Simulation summary

| Formula | Symmetry | lab value | Functional | Result |
|---|---|---|---|---|
| Cu (copper) | - | C44 = 75.8 GPa (fcc, single crystal, listed beside 0 K calculations), Poisson's ratio = 0.36 (>99.95% purity), longitudinal speed of sound = 4760 m/s (fcc), transverse speed of sound = 2.33 km/s (293 K, ultrasonic), Debye temperature = 343 K (low-temperature value) | PBE | elastic stiffness c44 78.28 GPa; isotropic Poisson ratio (VRH) 0.338; aggregate compressional wave velocity VP 4.846 km/s; aggregate shear-wave velocity VS 2.395 km/s; ΘD (elastic) 349.9 K |
| Fe4Co3 | R3 | - | MEAM (force field) | elastic stiffness c44 55.15 GPa; isotropic Poisson ratio (VRH) 0.365; aggregate compressional wave velocity VP 5.927 km/s; aggregate shear-wave velocity VS 2.732 km/s; ΘD (elastic) 405.6 K |
| HfTi2N3 | P-3m1 | - | PET-MAD-S 1.6 (machine-learned potential) | elastic stiffness c44 185.0 GPa; isotropic Poisson ratio (VRH) 0.246; aggregate compressional wave velocity VP 7.173 km/s; aggregate shear-wave velocity VS 4.164 km/s; ΘD (elastic) 633.1 K |
| TiAs (titanium arsenide) | Fm-3m | - | r2SCAN | elastic stiffness c44 49.92 GPa; isotropic Poisson ratio (VRH) 0.255; aggregate compressional wave velocity VP 6.138 km/s; aggregate shear-wave velocity VS 3.518 km/s; ΘD (elastic) 449.9 K |
| In2BAl2As5 | R3m | - | PET-MAD-S 1.6 (machine-learned potential) | elastic stiffness c44 32.66 GPa |
| CdZn2Sc2O6 | R3m | - | SevenNet-0 (machine-learned potential) | elastic stiffness c44 31.55 GPa |
| cubic CsGeI3 | Pm-3m | - | AM05 | elastic stiffness c44 9.05 GPa; isotropic Poisson ratio (VRH) 0.242; aggregate compressional wave velocity VP 2.692 km/s; aggregate shear-wave velocity VS 1.571 km/s; ΘD (elastic) 150.3 K |
| NiCuAl5 | R3m | - | PET-OMat-S (machine-learned potential) | elastic stiffness c44 25.16 GPa; isotropic Poisson ratio (VRH) 0.367; aggregate compressional wave velocity VP 5.708 km/s; aggregate shear-wave velocity VS 2.618 km/s; ΘD (elastic) 360.5 K |
| Sn3SiS4Se4 | P-3m1 | - | PET-OMAD-S+D3(BJ) (machine-learned potential) | elastic stiffness c44 16.55 GPa; isotropic Poisson ratio (VRH) 0.267 |
| Pt (platinum) | - | C44 = 76.5 GPa (fcc) | PBEsol | elastic stiffness c44 79.62 GPa |
| CoCu3 | R-3m | - | EAM (force field) | elastic stiffness c44 44.68 GPa; isotropic Poisson ratio (VRH) 0.324; aggregate compressional wave velocity VP 4.814 km/s; aggregate shear-wave velocity VS 2.459 km/s; ΘD (elastic) 361.8 K |
| Zn2SnGeO6 | R3 | - | rigid-ion Morse (force field) | elastic stiffness c44 105.7 GPa; isotropic Poisson ratio (VRH) 0.279; aggregate compressional wave velocity VP 7.227 km/s; aggregate shear-wave velocity VS 4.002 km/s; ΘD (elastic) 611.8 K |